{"compound": "β-Si3N4(0001) surface with 6.0 F and 6.0 NH per nm²", "system": "Hf atom (bonded to 4 Cl, and to F of the surface) of intact adsorbed HfCl4, coverage 0.67 × 10¹⁴ cm⁻²", "method": "r2SCAN on r2SCAN+rVV10 geometries", "Bader atomic charge q(Hf) in the electronic ground state [e]": 2.37, "final-state partial charge on Hf from Bader analysis, including the charge of the core hole [e]": 2.37, "screening electrons gained by the adsorbate with the core hole (Bader count, which overstates charge transfer)": 0.09}
{"compound": "fluorinated m-HfO2(-111) at a coverage of 18.3 F atoms nm⁻²", "system": "surface Hf atom (bonded to 3 O and 4 F, and to F of the adsorbate; 2.2 Å below the adsorbate-free surface's top heavy atom) beside intact adsorbed CHF3, coverage 0.76 × 10¹⁴ cm⁻²", "method": "r2SCAN on r2SCAN+rVV10 geometries", "remark": "the surface is metastable, as it has a lower form", "Bader atomic charge q(Hf) in the electronic ground state [e]": 2.71, "final-state partial charge on Hf from Bader analysis, including the charge of the core hole [e]": 2.90}
{"compound": "hydroxylated α-Al2O3 (0001) facet with bridge-bonded OH at a surface concentration of 15.3/nm²", "system": "Hf atom (in a molecule with no bond to the surface; bonded to 4 O) of intact adsorbed Hf(OtBu)4, coverage 0.73 × 10¹⁴ cm⁻²", "method": "r2SCAN on r2SCAN+rVV10 geometries", "Bader atomic charge q(Hf) in the electronic ground state [e]": 2.55, "final-state partial charge on Hf from Bader analysis, including the charge of the core hole [e]": 2.69, "screening electrons gained by the adsorbate with the core hole (Bader count, which overstates charge transfer)": 0.06}
{"compound": "bare AlN(10-10)", "system": "Hf atom (in C9H17HfN2; bonded to 2 N and 5 C, and to 2 N of the surface) of reacted HfCp(NMe2)3 (split into C9H17HfN2 (on Al and N) and C2H6N (on Al)), coverage 0.59 per nm²", "method": "r2SCAN on r2SCAN+rVV10 geometries", "remark": "other products may be lower", "Bader atomic charge q(Hf) in the electronic ground state [e]": 2.29}
{"compound": "bare Mo(110) slab", "system": "Hf atom (bonded to 4 O, and to Mo of the surface) of intact adsorbed Hf(OtBu)4, coverage 0.65 × 10¹⁴ cm⁻²", "method": "r2SCAN on r2SCAN+rVV10 geometries", "Bader atomic charge q(Hf) in the electronic ground state [e]": 2.09, "final-state partial charge on Hf from Bader analysis, including the charge of the core hole [e]": 1.75, "screening electrons gained by the adsorbate with the core hole (Bader count, which overstates charge transfer)": 1.20}
{"compound": "alpha-quartz silicon dioxide", "system": "Na-Hf pair (Na_i–Hf_Si), charge +1, atom: Hf with 4 O at 1.92 to 1.96 Å, part of the defect", "method": "r²SCAN", "ground-state q_Bader(Hf) [e]": 2.60}
{"compound": "cubic nickel disilicide (NiSi2)", "space_group": "Fm-3m", "system": "Ni-site Hf", "method": "r²SCAN", "Bader charge on Hf [e]": 1.25, "magnetic moment on the Hf atom [Bohr magnetons]": 0, "defect relaxation volume [Å³]": 22.6, "d_min(Hf-Si) [Å]": 2.51}
{"compound": "NiSi", "space_group": "Pnma", "system": "Hf on Si's site", "method": "r²SCAN", "Bader charge on Hf [e]": 1.66, "magnetic moment on the Hf atom [Bohr magnetons]": 0, "defect relaxation volume [Å³]": 8.9, "d_min(Hf-Ni) [Å]": 2.43, "d_min(Hf-Si) [Å]": 2.79}